DFT results

| compound | case | functional | remark | E_form(q = +3) [eV] | E_form(q = +2) [eV] | E_form(q = +1) [eV] | E_form(q = 0) [eV] | E_form(q = -1) [eV] |
|---|---|---|---|---|---|---|---|---|
| V_N near the Al0.5Ga0.5N/GaN(0001) interface, with the Al0.5Ga0.5N pseudomorphic | 1.5 Å into the Al0.5Ga0.5N from interface 2, the N face, (000-1), of GaN against Al0.5Ga0.5N, at a site bonded to 2 Al + 2 Ga, Fermi level at the VBM of GaN, against N2 molecules | HSE06 hybrid DFT | one site in one model; not checked against measurements | 1.02 | 1.50 | 1.89 | 5.08 | 8.51 |